Simulation summary

Compound	Case	Functional	Remark	Optical effective mass of the electrons [m_e]	Unscreened plasma energy [eV]
Ga-doped Zn2SnO4 (P4122), 12.5% Ga_Zn, 3.1×10²¹ cm⁻³	periodic supercell, dopant charge state q = 0, site next to 6 O, undoped r2SCAN cell parameters, site point group 2, SOC not included	HSE06 on r2SCAN geometries	this method missed its lab check; another form is close in energy, and other methods may prefer it	0.546	2.79